Calculated properties

compound; system; functional; remark; result
attack of HCl in water that splits the Ga–N bond of [Ga(OH)₃–NH₂]⁻ (an anionic cluster modeling GaN in an alkaline environment); 3 additional explicit water molecules, 1 M preassociated etchant, incoming ligand binds to the metal first; ωB97M-V/SMD//B3LYP-D4; "this method missed its lab check; includes the metal's uptake of water; the metal may hold too few waters"; "electronic energy of the reactant complex relative to the separated reactants -171.3 kJ/mol; electronic energy of the first transition state relative to the separated reactants (Ga-Cl forms) -164.9 kJ/mol; electronic energy of the intermediate relative to the separated reactants (with the bond whole and a new group other than water on the metal) -167.2 kJ/mol; electronic energy of the second transition state relative to the separated reactants (Ga-N breaks) -135.9 kJ/mol; electronic energy of the product complex relative to the separated reactants -146.5 kJ/mol"
OH⁻-induced Si–O scission of Si(NHSiH₃)₂(OH)-OSiH₃ (SiON cluster model) in water; with 3 extra explicit water molecules and 1 M etchant, via an associative route; ωB97M-V/SMD//B3LYP-D4; this method missed its lab check; "electronic energy of the reactant complex relative to the separated reactants -78.7 kJ/mol; electronic energy of the first transition state relative to the separated reactants (Si-O forms) -31.6 kJ/mol; electronic energy of the intermediate relative to the separated reactants (adduct) -85.6 kJ/mol; electronic energy of the second transition state relative to the separated reactants (Si-O breaks) -52.4 kJ/mol; electronic energy of the product complex relative to the separated reactants -78.4 kJ/mol"
H₃PO₄-facilitated splitting of the Si–N linkage of Si(NH₂)₃-N(SiH₃)₂ (a molecular model of silicon nitride) by water in aqueous media; with 3 extra explicit water molecules and 1 M etchant, via an associative route; ωB97M-V/SMD//B3LYP-D4; this method missed its lab check; "electronic energy of the reactant complex relative to the separated reactants -74.9 kJ/mol; electronic energy of the first transition state relative to the separated reactants (Si-O forms) -63.8 kJ/mol; electronic energy of the first intermediate relative to the separated reactants (adduct) -86.1 kJ/mol; electronic energy of the second transition state relative to the separated reactants (2 H transfers) -69.6 kJ/mol; electronic energy of the second intermediate relative to the separated reactants (adduct) -146.6 kJ/mol; electronic energy of the third transition state relative to the separated reactants (H transfer) -120.0 kJ/mol"
aqueous cleavage of the Si-O bond of Si(CH=CH2)(OH)2-OSiH3 (a cluster model of a low-k film or a silane's monolayer) by HF; with 3 extra explicit water molecules and 1 M etchant, via an associative route; ωB97M-V/SMD//B3LYP-D4; this method missed its lab check; "electronic energy of the reactant complex relative to the separated reactants -36.7 kJ/mol; electronic energy of the first transition state relative to the separated reactants (Si-F forms and 2 H transfers) -6.5 kJ/mol; electronic energy of the first intermediate relative to the separated reactants (adduct) -19.5 kJ/mol; electronic energy of the second transition state relative to the separated reactants (H transfer) -17.5 kJ/mol; electronic energy of the second intermediate relative to the separated reactants (adduct) -23.8 kJ/mol; electronic energy of the third transition state relative to the separated reactants (Si-O breaks) -25.0 kJ/mol"
the aqueous cleavage of the Ge-H bond of GeH2(SiH3)-H (a cluster model of SiGe) by water; 3 further explicit waters, in pure water, direct path with no adduct; ωB97M-V/SMD//B3LYP-D4; this method missed its lab check; "electronic energy of the reactant complex relative to the separated reactants -17.0 kJ/mol; electronic energy of the transition state relative to the separated reactants (Ge-O forms, Ge-H breaks and 4 H transfers) 151.3 kJ/mol; electronic energy of the product complex relative to the separated reactants 2.7 kJ/mol"
the aqueous oxidation of the Ge-Si bond of Ge(OH)3-SiH3 (a cluster model of SiGe) by peracetic acid; 3 further explicit waters, etchant at 1 mol/L, multistep oxidation; ωB97M-V/SMD//B3LYP-D4; this method missed its lab check; "electronic energy of the reactant complex relative to the separated reactants -43.3 kJ/mol; electronic energy of the first transition state relative to the separated reactants (Si-O forms and 2 H transfers) 14.1 kJ/mol; electronic energy of the first intermediate relative to the separated reactants (with the bond whole) 5.5 kJ/mol; electronic energy of the second transition state relative to the separated reactants (H transfer) 7.4 kJ/mol; electronic energy of the second intermediate relative to the separated reactants (with the bond whole) 3.0 kJ/mol; electronic energy of the third transition state relative to the separated reactants (Ge-Si breaks) 9.9 kJ/mol"
HF-induced Ge–N bond rupture in the oxidized germanium nitride surface model Ge(OH)₃-NH₂ under aqueous conditions; with 3 extra explicit water molecules and 1 M etchant, via an associative route; ωB97M-V/SMD//B3LYP-D4; this method missed its lab check; "electronic energy of the reactant complex relative to the separated reactants -65.1 kJ/mol; electronic energy of the first transition state relative to the separated reactants (Ge-F forms) -55.9 kJ/mol; electronic energy of the intermediate relative to the separated reactants (adduct) -112.3 kJ/mol; electronic energy of the product complex relative to the separated reactants -114.9 kJ/mol"
wet-etch step in which H₃PO₄ in water breaks the In-N bond of the InN cluster model In(OH)₂(H₂O)-NHIn(OH)₂(H₂O); 3 added explicit waters, c(etchant) = 1 mol/L, via initial addition of the new group to the metal; ωB97M-V/SMD//B3LYP-D4; "this method missed its lab check; includes the metal's uptake of water; the metal may hold too few waters; forms with a further bridge, which can be much lower, were left out"; "electronic energy of the reactant complex relative to the separated reactants -161.6 kJ/mol; electronic energy of the first transition state relative to the separated reactants (In-O forms) -138.3 kJ/mol; electronic energy of the first intermediate relative to the separated reactants (with the bond whole and a new group other than water on the metal) -184.5 kJ/mol; electronic energy of the second transition state relative to the separated reactants (In-O forms) -150.5 kJ/mol; electronic energy of the second intermediate relative to the separated reactants (with the bond whole and a new group other than water on the metal) -168.1 kJ/mol; electronic energy of the third transition state relative to the separated reactants (In-N breaks and H transfer) -93.7 kJ/mol"
the aqueous oxidation of the Si-H bond of Si(GeH3)(SiH3)2-H (a cluster model of SiGe) by HO2⁻; 3 further explicit waters, etchant at 1 mol/L, multistep oxidation; ωB97M-V/SMD//B3LYP-D4; this method missed its lab check; "electronic energy of the reactant complex relative to the separated reactants -32.3 kJ/mol; electronic energy of the first transition state relative to the separated reactants (Si-O forms) -23.4 kJ/mol; electronic energy of the intermediate relative to the separated reactants (adduct) -40.0 kJ/mol; electronic energy of the product complex relative to the separated reactants -462.2 kJ/mol"
aqueous cleavage of the In-O bond of In(OH)2(H2O)-OZn(OH)(H2O)2 (a cluster model of an oxide of In, Ga, Zn or Sn, such as IGZO or ITO) by H3PO4; 3 added explicit waters, c(etchant) = 1 mol/L, via initial addition of the new group to the metal; ωB97M-V/SMD//B3LYP-D4; "this method missed its lab check; includes the metal's uptake of water; the metal may hold too few waters; forms with a further bridge, which can be much lower, were left out"; "electronic energy of the reactant complex relative to the separated reactants -135.1 kJ/mol; electronic energy of the first transition state relative to the separated reactants (In-O forms) -113.1 kJ/mol; electronic energy of the first intermediate relative to the separated reactants (with the bond whole and a new group other than water on the metal) -161.1 kJ/mol; electronic energy of the second transition state relative to the separated reactants (H transfer) -136.4 kJ/mol; electronic energy of the second intermediate relative to the separated reactants (with the bond whole and a new group other than water on the metal) -137.8 kJ/mol; electronic energy of the third transition state relative to the separated reactants (In-O breaks) -126.7 kJ/mol"
the aqueous cleavage of the Si-O bond of SiH2(OSiH3)-OSiH3 (a cluster model of hydrogen silsesquioxane) by acid hydrolysis with H3O⁺; 3 further explicit waters, etchant at 1 mol/L, associative path; ωB97M-V/SMD//B3LYP-D4; "this method missed its lab check; probably too high, as the hydronium must stay beside the bond"; "electronic energy of the reactant complex relative to the separated reactants -25.5 kJ/mol; electronic energy of the first transition state relative to the separated reactants (Si-O forms and H transfer) 11.1 kJ/mol; electronic energy of the intermediate relative to the separated reactants (adduct) 7.2 kJ/mol; electronic energy of the second transition state relative to the separated reactants (Si-O breaks and H transfer) 21.8 kJ/mol; electronic energy of the product complex relative to the separated reactants -10.9 kJ/mol"
aqueous cleavage of the Si-O bond of Si(CH3)3-OSiH3 (a cluster model of a low-k organosilicate) by acetic acid; with 3 extra explicit water molecules and 1 M etchant, via an associative route; ωB97M-V/SMD//B3LYP-D4; this method missed its lab check; "electronic energy of the reactant complex relative to the separated reactants -33.2 kJ/mol; electronic energy of the first transition state relative to the separated reactants (Si-O forms) 53.4 kJ/mol; electronic energy of the intermediate relative to the separated reactants (adduct) 50.9 kJ/mol; electronic energy of the second transition state relative to the separated reactants (Si-O breaks and H transfer) 49.7 kJ/mol; electronic energy of the product complex relative to the separated reactants -9.0 kJ/mol"
wet-etch step in which H₂SO₄ in water breaks the Si-O bond of the SiO₂ cluster model SiF₃-OSiH₃; microsolvated by 3 additional H2O, c(preassociated etchant) = 1 mol/L, associative path; ωB97M-V/SMD//B3LYP-D4; this method missed its lab check; "electronic energy of the reactant complex relative to the separated reactants -29.1 kJ/mol; electronic energy of the first transition state relative to the separated reactants (Si-O forms) -26.3 kJ/mol; electronic energy of the first intermediate relative to the separated reactants (adduct) -28.7 kJ/mol; electronic energy of the second transition state relative to the separated reactants (H transfer) -2.1 kJ/mol; electronic energy of the second intermediate relative to the separated reactants (adduct) -5.3 kJ/mol; electronic energy of the third transition state relative to the separated reactants (Si-O breaks) 3.5 kJ/mol"
H₃O⁺-mediated Sc–O bond hydrolysis in ScF₂(H₂O)–OSc(OH)₂(H₂O) (Sc₂O₃ cluster model) in aqueous solution; 3 more waters included explicitly, 1 mol dm⁻³ etchant, proceeds by hydrolysis; ωB97M-V/SMD//B3LYP-D4; "this method missed its lab check; includes the metal's uptake of water; the metal may hold too few waters; forms with a further bridge, which can be much lower, were left out"; "electronic energy of the reactant complex relative to the separated reactants -201.1 kJ/mol; electronic energy of the transition state relative to the separated reactants (Sc-O breaks) -149.7 kJ/mol; electronic energy of the product complex relative to the separated reactants -163.4 kJ/mol"
wet-etch step in which H₃PO₄ in water breaks the Si-N bond of the SiCN cluster model Si(OH)₃-N(CH₃)₂; with 3 extra explicit water molecules and 1 M etchant, via an associative route; ωB97M-V/SMD//B3LYP-D4; this method missed its lab check; "electronic energy of the reactant complex relative to the separated reactants -100.5 kJ/mol; electronic energy of the first transition state relative to the separated reactants (Si-O forms) -93.0 kJ/mol; electronic energy of the intermediate relative to the separated reactants (adduct) -125.2 kJ/mol; electronic energy of the second transition state relative to the separated reactants (Si-N breaks) -86.4 kJ/mol; electronic energy of the product complex relative to the separated reactants -178.6 kJ/mol"
the aqueous cleavage of the Si-H bond of Si(OSiH3)(SiH3)(OH)-H (a cluster model of silicon with oxygen) by HF; 3 further explicit waters, etchant at 1 mol/L, associative path; ωB97M-V/SMD//B3LYP-D4; this method missed its lab check; "electronic energy of the reactant complex relative to the separated reactants -30.2 kJ/mol; electronic energy of the first transition state relative to the separated reactants (Si-F forms and 3 H transfers) 0.5 kJ/mol; electronic energy of the intermediate relative to the separated reactants (adduct) -43.5 kJ/mol; electronic energy of the second transition state relative to the separated reactants (Si-H breaks and 3 H transfers) 21.2 kJ/mol; electronic energy of the product complex relative to the separated reactants -120.2 kJ/mol"